Calculated properties

With PBEsol, we obtain for a (10-11)-oriented surface of TiNi6Ge6 in P6/mmm (11.3 Å film) an average nearest-neighbor distance of 2.400 Å, a slab thickness d between the centres of the outermost atoms of 10.01 Å and a closest atom–atom distance of 2.322 Å.

Calculations on a (100)-oriented surface of BaCaGe in Pnma (17.0 Å film) with r²SCAN yield an average nearest-neighbor distance of 3.128 Å, a slab thickness d between the centres of the outermost atoms of 16.07 Å and a closest atom–atom distance of 2.877 Å.

With r²SCAN, we obtain for a (100)-oriented surface of Ti2PdSi2 in P4/mbm (12.4 Å film) an average nearest-neighbor distance of 2.453 Å, a slab thickness d between the centres of the outermost atoms of 11.25 Å and a closest atom–atom distance of 2.315 Å.

With PBEsol, we obtain for a (10-10)-oriented surface of BaCa6 in R-3 (9.5 Å film) an average nearest-neighbor distance of 3.666 Å, a slab thickness d between the centres of the outermost atoms of 7.991 Å and a closest atom–atom distance of 3.622 Å.

Calculations on a (100)-oriented surface of SrAu2ZnGa in I-4m2 (12.9 Å film) with r²SCAN yield an average nearest-neighbor distance of 2.734 Å, a slab thickness d between the centres of the outermost atoms of 10.94 Å and a closest atom–atom distance of 2.580 Å.

Calculations on a (110) film of Ni4Zn (about 12 Å thick ({210} on the underlying cubic axes), with Cu for the outermost Ni) with PBEsol yield an average nearest-neighbor distance of 2.440 Å, a distance between the outermost atomic planes of 10.89 Å and a distance from a substituted site to the nearest host atom in the film of 2.435 Å.

Calculations on a (10-10)-oriented surface of Cs3ClBr2 in P-3m1 (4.3 Å film) with HSE06 yield an average nearest-neighbor distance of 3.332 Å, a slab thickness d between the centres of the outermost atoms of 3.520 Å and a closest atom–atom distance of 3.273 Å.

Calculations on the (100) surface of Mg2TaN3 in Cmc21 (5.1 Å film) with HSE06 yield an average nearest-neighbor distance of 1.943 Å, a slab thickness d between the centres of the outermost atoms of 3.109 Å and a closest atom–atom distance of 1.889 Å.

With r²SCAN, we obtain for a (11-20)-oriented surface of InGaPSb in P3m1 (8.4 Å film) an average nearest-neighbor distance of 2.493 Å, a slab thickness d between the centres of the outermost atoms of 7.602 Å and a closest atom–atom distance of 2.345 Å.

With r²SCAN, we obtain for the (100) surface of YPdAs in Pnma (6.9 Å film) an average nearest-neighbor distance of 2.633 Å, a slab thickness d between the centres of the outermost atoms of 6.178 Å and a closest atom–atom distance of 2.509 Å.

Calculations on a (100) film of PdAg3 (about 12 Å thick ({0001} on the underlying hexagonal axes), with Li for the outermost Ag) with PBEsol yield an average nearest-neighbor distance of 2.686 Å, a distance between the outermost atomic planes of 9.007 Å and a distance from a substituted site to the nearest host atom in the film of 2.640 Å.

With PBEsol, we obtain for a (001) film of WCr (about 13 Å thick ({110} on the underlying cubic axes), with Ti for the outermost Cr) an average nearest-neighbor distance of 2.588 Å, a distance between the outermost atomic planes of 10.85 Å and a distance from a substituted site to the nearest host atom in the film of 2.601 Å.

Calculations on the (110) surface of Au7Ag2In2 in C2/m (18.6 Å film) with r²SCAN yield an average nearest-neighbor distance of 2.774 Å, a slab thickness d between the centres of the outermost atoms of 17.28 Å and a closest atom–atom distance of 2.703 Å.

Calculations on a (001)-oriented surface of LiVSi2O6 clinopyroxene in C2/c (7.4 Å film) with r²SCAN yield an average nearest-neighbor distance of 1.673 Å, a slab thickness d between the centres of the outermost atoms of 6.693 Å and a closest atom–atom distance of 1.564 Å.

Calculations on a (111)-oriented surface of Te (tellurium) in Pm-3m (9.1 Å film) with r²SCAN yield an average nearest-neighbor distance of 3.054 Å, a slab thickness d between the centres of the outermost atoms of 6.739 Å and a closest atom–atom distance of 3.021 Å.

With r²SCAN, we obtain for a (001)-oriented surface of Pd2AsSe in P2_1/c (14.2 Å film) an average nearest-neighbor distance of 2.481 Å, a slab thickness d between the centres of the outermost atoms of 14.08 Å and a closest atom–atom distance of 2.426 Å.

Calculations on the (010) surface of CsVCl6 in C2/m (13.8 Å film) with HSE06 yield an average nearest-neighbor distance of 2.408 Å, a slab thickness d between the centres of the outermost atoms of 14.26 Å and a closest atom–atom distance of 2.203 Å.

With HSE06, we obtain for a (11-20)-oriented surface of MgCd4S5 in R3m (6.2 Å film) an average nearest-neighbor distance of 2.459 Å, a slab thickness d between the centres of the outermost atoms of 4.419 Å and a closest atom–atom distance of 2.366 Å.

Calculations on a (010)-oriented surface of Hf2ZrIrAu2Al3 in Amm2 (17.5 Å film) with r²SCAN yield an average nearest-neighbor distance of 2.624 Å, a slab thickness d between the centres of the outermost atoms of 16.01 Å and a closest atom–atom distance of 2.521 Å.

Calculations on a (100)-oriented surface of NdRh2Ge2 in I4/mmm (4.1 Å film) with PBEsol yield an average nearest-neighbor distance of 2.494 Å, a slab thickness d between the centres of the outermost atoms of 2.580 Å and a closest atom–atom distance of 2.389 Å.

With PBEsol, we obtain for a (11-20)-oriented surface of ZrTi3C2S2 in P3m1 (6.5 Å film) an average nearest-neighbor distance of 2.161 Å, a slab thickness d between the centres of the outermost atoms of 5.486 Å and a closest atom–atom distance of 2.039 Å.

Calculations on a (010)-oriented surface of Mo2Co3Si4 in Imm2 (5.8 Å film) with r²SCAN yield an average nearest-neighbor distance of 2.284 Å, a slab thickness d between the centres of the outermost atoms of 3.850 Å and a closest atom–atom distance of 2.208 Å.

Calculations on a (010)-oriented surface of Tl4InI5 in Immm (13.7 Å film) with HSE06 yield an average nearest-neighbor distance of 3.364 Å, a slab thickness d between the centres of the outermost atoms of 10.55 Å and a closest atom–atom distance of 3.286 Å.

Calculations on the (110) surface of MgYCu2 in Fm-3m (11.6 Å film) with r²SCAN yield an average nearest-neighbor distance of 2.765 Å, a slab thickness d between the centres of the outermost atoms of 9.591 Å and a closest atom–atom distance of 2.717 Å.

Calculations on the (100) surface of CoGa3 in P42/mnm (9.3 Å film) with PBEsol yield an average nearest-neighbor distance of 2.361 Å, a slab thickness d between the centres of the outermost atoms of 7.866 Å and a closest atom–atom distance of 2.306 Å.

With r²SCAN, we obtain for a (10-10)-oriented surface of PdNi5 in P-3m1 (4.4 Å film) an average nearest-neighbor distance of 2.394 Å, a slab thickness d between the centres of the outermost atoms of 3.422 Å and a closest atom–atom distance of 2.351 Å.

Calculations on the (010) surface of EuCl2 in Pnma (6.6 Å film) with PBEsol yield an average nearest-neighbor distance of 2.793 Å, a slab thickness d between the centres of the outermost atoms of 6.600 Å and a closest atom–atom distance of 2.712 Å.

With r²SCAN, we obtain for a (101)-oriented surface of Zr2NbSi2 in P4/mbm (11.4 Å film) an average nearest-neighbor distance of 2.582 Å, a slab thickness d between the centres of the outermost atoms of 10.60 Å and a closest atom–atom distance of 2.380 Å.

With r²SCAN, we obtain for a (001)-oriented surface of V8AlGe2 in C2/m (11.2 Å film) (remark: doubtful: the cells may be in different spin or electronic states, so their differences needn't come from the stated change) an average nearest-neighbor distance of 2.497 Å, a slab thickness d between the centres of the outermost atoms of 10.72 Å and a closest atom–atom distance of 2.457 Å.

With r²SCAN, we obtain for a (10-10)-oriented surface of Ti3Nb3GeSi2 in P-62m (17.7 Å film) an average nearest-neighbor distance of 2.592 Å, a slab thickness d between the centres of the outermost atoms of 16.29 Å and a closest atom–atom distance of 2.512 Å.

Calculations on a (100) film of YCo2BGe (about 7 Å thick (on the ordered crystal's own axes), with Pt for the outermost Co) with PBEsol yield an average nearest-neighbor distance of 2.216 Å, a distance between the outermost atomic planes of 5.888 Å and a distance from a substituted site to the nearest host atom in the film of 2.110 Å.

With r²SCAN, we obtain for the (110) surface of Ca5RhPd4 in P4/mmm (7.4 Å film) an average nearest-neighbor distance of 2.934 Å, a slab thickness d between the centres of the outermost atoms of 5.140 Å and a closest atom–atom distance of 2.804 Å.